Compound  System  Functional  ⁶⁹Ga quadrupole coupling constant [MHz]  ∫(ρ↑ − ρ↓) dV over the atom's Voronoi cell [electrons]
wurtzite GaN  $\mathrm{V_{N}}$–$\mathrm{In_{Ga}}$ center, charge 0, spin 1/2, about Cs symmetry, nucleus: Ga with 4 N at 1.93 to 1.95 Å, 3.14 Å from the atom with the most spin  PBEsol on HSE06 geometries  3.01  0.013